Formula, Symmetry, System, Method, Result
sulfur, "Cmme, #67", at p = 8 GPa, LDA, lowest optical phonon at the zone centre (negative if imaginary) 126.9 cm⁻¹
Ba2PdCuP2, "P-6m2, #187", -, PET-OMat-S (machine-learned potential), lowest optical phonon at the zone centre (negative if imaginary) 63.84 cm⁻¹
Zr2NbNi2, Immm, -, HSE06, lowest optical phonon at the zone centre (negative if imaginary) 114.3 cm⁻¹
Zn3SSeTe, Cm, +2.25% shear strain between [001] and [010], r2SCAN, lowest optical phonon at the zone centre (negative if imaginary) 63.25 cm⁻¹; mean electronic relative permittivity 6.640; long-wavelength refractive index (mean over directions) 2.577
H3SBr, "R3m, #160", uniaxial strain ∥ [1-100]: +1.5%, rVV10, lowest optical phonon at the zone centre (negative if imaginary) 118.0 cm⁻¹
half-Heusler MnCoTe, -, -, MACE-MPA-0 (machine-learned potential), lowest optical phonon at the zone centre (negative if imaginary) 170.9 cm⁻¹
C5P4, R3c, at 0.5 GPa, rVV10, lowest optical phonon at the zone centre (negative if imaginary) 37.28 cm⁻¹
TaTiN, "P31m, #157", -, PBEsol, lowest optical phonon at the zone centre (negative if imaginary) 140.9 cm⁻¹; resistivity from phonons at 300 K (in the basal plane) 70.16 μΩ cm; resistivity from phonons at 300 K (along c) 41.28 μΩ cm; electron-phonon coupling constant λ 0.365; electrons' mean free path at 300 K 4.552 nm
RuTeSe, "Pmn21, #31", -, r2SCAN, lowest optical phonon at the zone centre (negative if imaginary) 112.8 cm⁻¹; mean lattice thermal conductivity at 300 K 20.84 W/(m K); mean lattice thermal conductivity at 300 K with a single isotope of each element 23.83 W/(m K)
Mg4SnGeO8, "P3m1, #156", -, PBEsol, lowest optical phonon at the zone centre (negative if imaginary) 83.53 cm⁻¹; mean electronic relative permittivity 3.462; long-wavelength refractive index (mean over directions) 1.861; birefringence (extraordinary less ordinary index) 0.087
CuO, P42/mmc, -, LDA+U, lowest optical phonon at the zone centre (negative if imaginary) 169.4 cm⁻¹
Sn5S2Te3, Cm, -, PET-OMat-S (machine-learned potential), lowest optical phonon at the zone centre (negative if imaginary) 34.20 cm⁻¹
NaMg3ZnPAs2, "Pmm2, #25", -, PET-OMat-S+D3(BJ) (machine-learned potential), lowest optical phonon at the zone centre (negative if imaginary) 29.06 cm⁻¹
MgTiPtIr, F-43m, -, PBEsol, lowest optical phonon at the zone centre (negative if imaginary) 107.8 cm⁻¹
PdSn2, "Fm-3m, #225", uniaxial strain ∥ [001]: -1.5%, HSE06, lowest optical phonon at the zone centre (negative if imaginary) 125.5 cm⁻¹
wurtzite CdTe, P63mc, -0.75% biaxial strain in the (11-20) plane, PBEsol, lowest optical phonon at the zone centre (negative if imaginary) 25.77 cm⁻¹
HgGeS, "P3m1, #156", +2.4% biaxial (0001) strain at constant perpendicular cell length, r²SCAN+rVV10, lowest optical phonon at the zone centre (negative if imaginary) 23.13 cm⁻¹
Hf3TiO8, "C2/m, #12", with the lattice vectors of Hf3ZrO8, PET-OMat-S (machine-learned potential), lowest optical phonon at the zone centre (negative if imaginary) -118.5 cm⁻¹
GeSi4, "I-4m2, #119", -, PET-OMat-S (machine-learned potential), lowest optical phonon at the zone centre (negative if imaginary) 86.88 cm⁻¹
In2SnS, "I-42d, #122", uniaxial strain ∥ [110]: +0.75%, PET-OMat-S (machine-learned potential), lowest optical phonon at the zone centre (negative if imaginary) 32.72 cm⁻¹
Ca4Mg, "I4/m, #87", -, r2SCAN, lowest optical phonon at the zone centre (negative if imaginary) 85.91 cm⁻¹
LaPO3, "R3m, #160", -, PBEsol, lowest optical phonon at the zone centre (negative if imaginary) 181.8 cm⁻¹; mean electronic relative permittivity 4.240; long-wavelength refractive index (mean over directions) 2.059; birefringence (extraordinary less ordinary index) -0.022
Ba2CaS3, P-3m1, -, r2SCAN, lowest optical phonon at the zone centre (negative if imaginary) 67.55 cm⁻¹; mean lattice thermal conductivity at 300 K 3.495 W/(m K); lattice thermal conductivity across the c axis at 300 K 3.577 W/(m K); lattice thermal conductivity along the c axis at 300 K 3.330 W/(m K); mean lattice thermal conductivity at 300 K with a single isotope of each element 3.517 W/(m K)
LiVN2, "I-42d, #122", -, HSE06, lowest optical phonon at the zone centre (negative if imaginary) 282.1 cm⁻¹